compound	case	method	average DOS within approximately ±0.2 eV of the Fermi level [states/eV per atom]	total energy per atom referenced to zero strain [meV/atom]	mean in-plane normal stress in the tension-positive convention [GPa]
C15 Co2Ti	+3% biaxial strain in (110), no Poisson relaxation	MS-PBEl	1.457	31.61	13.36